Simulation summary

- amorphous InGaZnO₄ generated with a cooling rate of 3 K/ps, O atom (bonded to 2 In and 2 Zn at 2.00 to 2.24 Å), defect-free, quenched sample 4: HSE06 on r2SCAN geometries (remark: such values missed their lab check; a learned potential made the glass) ¹⁷O C_Q -2.01 MHz
- amorphous 1:1:4 indium-gallium-zinc oxide, O atom (bonded to 1 Ga and 3 Zn; 2.67 Å from the defect) at an O vacancy (charge +2; the missing O was bonded to 1 In and 3 Zn; nearest metals Zn at 2.4 Å, Zn at 2.4 Å, Zn at 2.4 Å, In at 2.6 Å and Zn at 3.1 Å): LAK on r2SCAN geometries (remark: such values missed their lab check; a learned potential made the glass; includes a lasting rearrangement of the glass) ¹⁷O C_Q 1.50 MHz